* fluorinated α-Al2O3(0001), with 10.2 F per nm², reaction Al(HCOO)* + 2 F* → Al vacancy + AlF2(HCOO)(g) at a top Al atom (originally bonded to 3 F and 3 O), in a rebuilt form of the surface, 1.37 nm² cell: r2SCAN+rVV10 (remark: not checked against measurements; the starting site has a lower form; the surface has many rebuilt forms, and lower ones may exist) etch product desorption energy 5.25 eV
* five-coordinate site of α-AlF3(01-12), reaction Al(C2H5)3* → Al vacancy + Al(C2H5)3(g) at a top Al atom (originally bonded to 5 F), 1.92 nm^2 surface supercell: rev-vdW-DF2//r2SCAN+rVV10 (remark: not checked against measurements; a state may be metastable) etch product desorption energy 2.22 eV
* Cl-terminated (-111) surface of monoclinic HfO2 with 9.2 Cl atoms per nm², reaction Hf(C2H5)4* → Hf vacancy + Hf(C2H5)4(g) at a top Hf atom (originally bonded to 4 O and 3 Cl), 1.31 nm^2 surface supercell: r2SCAN+rVV10 (remark: not checked against measurements; includes the strain of a crowded layer; may include a rearrangement of the surface) etch product desorption energy 1.42 eV